DFT results

Crystal & Symmetry & Theory & Result \\
\hline
NaFeNbS3 & P2_1/m & r²SCAN shifted to the HSE06 gap & nb(589 nm) 3.22; refractive index n at 24° from [100] (λ = 589 nm) 2.70; n (λ = 589 nm, E at 45° to c) 4.02 \\
NaAlNb(PO4)3 & R3c & r²SCAN & formation energy per atom -2.7 eV/atom \\